First-principles data

NiSi3P4 (P-43m); r2SCAN; high-frequency dielectric constant ε_∞ 16.97; lowest optical phonon frequency 150 cm^-1; frequency of the highest optical mode at the Γ point (LO–TO splitting included) 512 cm^-1; maximum principal refractive index n_max 4.12; average transverse effective charge of nickel -3.58 e
Ge3OsRu (P-4c2); r2SCAN; high-frequency dielectric constant ε_∞ 21.70
AlCsO8Se2 (P-3); r2SCAN; high-frequency dielectric constant ε_∞ 2.61; lowest optical phonon frequency 61 cm^-1; frequency of the highest optical mode at the Γ point (LO–TO splitting included) 977 cm^-1; dielectric factor 1/ε∞ − 1/ε0 in the Fröhlich coupling 0.219
LaO2Rb (R-3m); r2SCAN; high-frequency dielectric constant ε_∞ 3.53; lowest optical phonon frequency at Γ 62 cm^-1; frequency of the highest optical mode at the Γ point (LO–TO splitting included) 470 cm^-1
OsP4Si4 (P1); r2SCAN; high-frequency dielectric constant ε_∞ 13.16; lowest optical phonon frequency at Γ 189 cm^-1; frequency of the highest optical mode at the Γ point (LO–TO splitting included) 540 cm^-1
gallium sesquisulfide (Ga2S3) (Cmc2_1); r2SCAN; high-frequency dielectric constant ε_∞ 5.85; vs lab value: Ga2S3 (γ, F-43m): electronic permittivity 5.8 (298 K, infrared reflectivity)
Ba2HfS4 (I4/mmm); r2SCAN; high-frequency dielectric constant ε_∞ 6.15
O6Sr2VY (P2_1/c); r2SCAN; high-frequency dielectric constant ε_∞ 5.20; lowest optical phonon frequency at Γ 67 cm^-1; frequency of the highest optical mode at the Γ point (LO–TO splitting included) 780 cm^-1; mean polar phonon frequency 130 cm^-1
ZnTi2SnO6 (P-3); r2SCAN; high-frequency dielectric constant ε_∞ 5.20; lowest optical phonon frequency at Γ 46 cm^-1; frequency of the highest optical mode at the Γ point (LO–TO splitting included) 758 cm^-1; mean polar phonon frequency 257 cm^-1
Au3CsK2Sb2 (R-3m); r2SCAN; high-frequency dielectric constant ε_∞ 8.92
stibiocolumbite (NbO4Sb); r2SCAN; high-frequency dielectric constant ε_∞ 5.64; lowest optical phonon frequency 46 cm^-1; frequency of the highest optical mode at the Γ point (LO–TO splitting included) 907 cm^-1; maximum principal refractive index n_max 2.39; max. principal BEC of Nb 8.24 e
AsCuMgPSc (P3m1); r2SCAN; high-frequency dielectric constant ε_∞ 15.25; lowest optical phonon frequency at Γ 104 cm^-1; frequency of the highest optical mode at the Γ point (LO–TO splitting included) 385 cm^-1
αII-vanadium oxyphosphate; r2SCAN; high-frequency dielectric constant ε_∞ 4.25; lowest optical phonon frequency at Γ 125 cm^-1; frequency of the highest optical mode at the Γ point (LO–TO splitting included) 1224 cm^-1
TlBiTe2 (R-3m); r2SCAN; high-frequency dielectric constant ε_∞ 23.30
TaO2F (P4/mmm); r2SCAN; high-frequency dielectric constant ε_∞ 4.17
LiBeF3 (R3c); r2SCAN; high-frequency dielectric constant ε_∞ 1.66
Mg3NSb (Pm-3m); r2SCAN; high-frequency dielectric constant ε_∞ 10.37; lowest optical phonon frequency at Γ 156 cm^-1; frequency of the highest optical mode at the Γ point (LO–TO splitting included) 531 cm^-1
Cs2LiS4Sb (I-42m); r2SCAN; high-frequency dielectric constant ε_∞ 3.93
CaF2HNa (R-3m); r2SCAN; high-frequency dielectric constant ε_∞ 2.35; lowest optical phonon frequency 97 cm^-1; frequency of the highest optical mode at the Γ point (LO–TO splitting included) 916 cm^-1; vibrational frequency of sodium moving in phase with its own copies 194 cm^-1
molybdic oxide (MoO3) (Cc); r2SCAN; high-frequency dielectric constant ε_∞ 5.26; lowest optical phonon frequency at Γ 66 cm^-1; frequency of the highest optical mode at the Γ point (LO–TO splitting included) 1025 cm^-1; mean polar phonon frequency 107 cm^-1; vs lab value: MoO3 (Pnma): electronic permittivity 5.31
KBeAs (P63/mmc); r2SCAN; high-frequency dielectric constant ε_∞ 6.11
chlorosodalite (Al3ClNa4O12Si3); r2SCAN; high-frequency dielectric constant ε_∞ 2.21
PRhS (Pca2_1); r2SCAN; high-frequency dielectric constant ε_∞ 15.21; lowest optical phonon frequency at Γ 168 cm^-1; frequency of the highest optical mode at the Γ point (LO–TO splitting included) 483 cm^-1; dielectric factor 1/ε∞ − 1/ε0 in the Fröhlich coupling 0.0102
BMgNaO3 (P2_13); r2SCAN; high-frequency dielectric constant ε_∞ 2.36; lowest optical phonon frequency 143 cm^-1; frequency of the highest optical mode at the Γ point (LO–TO splitting included) 1391 cm^-1; dielectric factor 1/ε∞ − 1/ε0 in the Fröhlich coupling 0.252